ordered Hf₀.₇₅Zr₀.₂₅O₂ in #115, using the Hf₃TiO₈ cell parameters; PBE+rVV10L; calculated minimum vertical band gap 4.458 eV